Simulation summary

formula; symmetry; system; theory; calculated band gap [eV]
orthorhombic HfSnO4; Cmmm, #65; +2% [100] uniaxial strain; HSE06@PBE; 3.77
rhombohedral Os2AgZn4Ga; R-3m, #166; -; PBE; 0.00